DFT results

Compound; Space group; Case; Functional; Remark; Result; measured
monoclinic Ca6 O2 Se3; C2/m, monoclinic; (001) plane strained biaxially by +1%; evGW@r2SCAN; -; calculated band gap 1.74 eV; -
tetragonal Cs2 Mg1 Pb1 Se4; I-42m, tetragonal; -; DFT-r2SCAN; -; enthalpy of formation -1.07 eV atom⁻¹; -
orthorhombic Ag1 Cu1 Fr2 O4; Amm2, orthorhombic; -; DFT-HSE06; -; calculated band gap 2.76 eV; -
rhombohedral Cr3 Mo1 Nb2; R-3m, rhombohedral; (0001) biaxial strain, ε_∥ = +1%, ε_⊥ = 0; DFT (LDA); -; average DOS within approximately ±0.2 eV of the Fermi level 1.275 states/eV per atom; -
orthorhombic Hf1 O5 W1; Amm2, orthorhombic; -; SCAN; doubtful: the gap is so narrow that the bands may be crossed or inverted; calculated E_g^dir 0.346 eV; -
tetragonal Ag1 Rb1 Te1; P4/nmm, tetragonal; -; DFT-HSE06; -; lowest q = 0 optical phonon frequency ν_opt (minus sign if imaginary) 30.36 cm^-1; -
monoclinic Al1 Ga1 N6 Y4; C2/m, monoclinic; -; DFT-PBEsol; -; mean atomic volume 12.7 Å³ per atom; -
orthorhombic Ba1 Ca2 Zn2; Cmmm, orthorhombic; -; DFT-PBEsol; -; mean atomic volume 31.8 Å³ per atom; -
tetragonal B2 Cu2 Mg1; I4/mmm, tetragonal; -; DFT-r2SCAN; -; "phonon-limited in-plane resistivity ρ_ab at 300 K 16.92 μΩ·cm; phonon-limited resistivity along the c axis at 300 K 13.80 μΩ·cm; electron-phonon interaction constant lambda 0.520; electron mean free path (EMFP) at 300 K 8.463 nm"; -
rhombohedral lanthanum digermanide; R-3m, rhombohedral; -; DFT-PBEsol; -; "phonon-limited in-plane resistivity ρ_ab at 300 K 29.16 μΩ·cm; phonon-limited resistivity along the c axis at 300 K 54.32 μΩ·cm; electron-phonon interaction constant lambda 0.400; electron mean free path (EMFP) at 300 K 5.090 nm"; LaGe2 (phase not stated): resistivity 87 μΩ cm (298 K)
trigonal Ga3 In1 N6 Sc2; P-3m1, trigonal; -; DFT-r2SCAN; -; reciprocal of the direction-averaged inverse hole effective mass 0.745 m_e; -
rhombohedral Al1 As4 In4 Sb1; R3m, rhombohedral; +1.5% shear, axes [1-100] and [11-20]; DFT-r2SCAN; -; "mean nearest-neighbour distance 2.607 Å; minimum first-shell distance around In 2.642 Å; longest In–neighbour distance in the first coordination sphere 2.834 Å"; -
trigonal Co3 Ni2 Ru1; P3m1, trigonal; -; DFT-r2SCAN; -; "average DOS within approximately ±0.2 eV of the Fermi level 0.861 states/eV per atom; spin polarization ratio near the Fermi energy -33.50 %; max. atomic spin moment m_s 1.956 μB"; -
cubic Cl6 Ge1 Sr1; Fm-3m, cubic; -; DFT-PBEsol; doubtful; reciprocal of the direction-averaged inverse hole effective mass 2.118 m_e; -
monoclinic WO3; P21/c; -; HLE17; -; calculated band gap 1.57 eV; band gap 2.8 eV (n-type)
cubic Ag7 Pt1; Fm-3m, cubic; -; LDA+SOC; doubtful: it includes the strain energy of another functional's geometry; enthalpy of formation 0.02 eV atom⁻¹; -